First-principles data

PbCd3Se2Te2 (space group #6), -0.8% (010) biaxial strain by GGA-PBE => ΔE vs. the undeformed cell 0.727 meV atom⁻¹, mean in-plane stress σ∥ (positive = tensile) -0.361 GPa
ScSr2TaO6 (space group #25), ε_[100] = +1%, uniaxial by PET-OMat-S (machine-learned potential) => ΔE vs. the undeformed cell 1.114 meV atom⁻¹, tension-positive uniaxial stress 2.618 GPa
TaIrS4 (space group #31), +0.8% (001) biaxial strain by PBE+D3(BJ) => ΔE vs. the undeformed cell 1.514 meV atom⁻¹, mean in-plane stress σ∥ (positive = tensile) 1.710 GPa
In6WO12 (space group #148), ε_[11-20] = -1%, uniaxial by GGA-PBEsol => ΔE vs. the undeformed cell 0.668 meV atom⁻¹, tension-positive uniaxial stress -1.530 GPa
Sc2AlN3 (space group #139), ε_[110] = +3%, uniaxial by SevenNet-0+D3(BJ) (machine-learned potential) => ΔE vs. the undeformed cell 9.568 meV atom⁻¹, tension-positive uniaxial stress 9.298 GPa
KNaGeF6 (space group #216), -1.5% (001) biaxial strain, out-of-plane dimension fixed by PET-MAD-S 1.6+D3(BJ) (machine-learned potential) => ΔE vs. the undeformed cell 2.306 meV atom⁻¹, mean in-plane stress σ∥ (positive = tensile) -1.834 GPa
PtCuAl2 (space group #10), +1.5% (001) biaxial strain by EAM (force field) (remark: doubtful: it relaxed to a cell whose proportions differ from the given one's by over 8%) => ΔE vs. the undeformed cell 4.875 meV atom⁻¹, mean in-plane stress σ∥ (positive = tensile) 3.536 GPa
HfZrSn2S8 (space group #12), +1% strain along the [010] axis, no transverse cell relaxation by GGA-PBE => ΔE vs. the undeformed cell 0.481 meV atom⁻¹, tension-positive uniaxial stress 0.717 GPa
Nb2WMo2 (space group #139), ε_[100] = -1.5%, uniaxial by PET-OMat-S (machine-learned potential) => ΔE vs. the undeformed cell 3.560 meV atom⁻¹, tension-positive uniaxial stress -4.562 GPa
HfZr2O6 (space group #5), ε_[100] = +2.4%, uniaxial by GGA-PBE => ΔE vs. the undeformed cell 1.798 meV atom⁻¹, tension-positive uniaxial stress 0.969 GPa
SnGeO4 (space group P2/c), +1% biaxial strain in the (001) plane by WC => ΔE vs. the undeformed cell 2.264 meV atom⁻¹, mean in-plane stress σ∥ (positive = tensile) 3.273 GPa
LiLa2RuO6 (space group #14), -2.25% (010) biaxial strain, out-of-plane dimension fixed by PET-OMat-S (machine-learned potential) => ΔE vs. the undeformed cell 11.27 meV atom⁻¹, mean in-plane stress σ∥ (positive = tensile) -6.771 GPa